Computed values

amorphous InGaZnO4 cooled from the melt at 3 K/ps, O atom (bonded to 1 In, 1 Ga and 2 Zn; 2.74 Å from the defect) at an O vacancy holding one H (charge +1; as H on metal; the missing O was bonded to 2 Ga and 1 Zn; nearest metals Ga at 1.8 Å, Ga at 2.0 Å, Zn at 2.7 Å, Zn at 2.9 Å and Zn at 3.2 Å) by r2SCAN meta-GGA (remark: not checked against measurements; a learned potential made the glass; without the cell's charged background, about 0.2 eV higher per unit of positive charge; with the core hole its sign may differ) -> O 1s BE shift (initial state only) vs. mean O BE of the defect-free film 0.29 eV, initial-state O 1s core-level shift (CLS) from the same atom's binding energy in the pristine structure 0.10 eV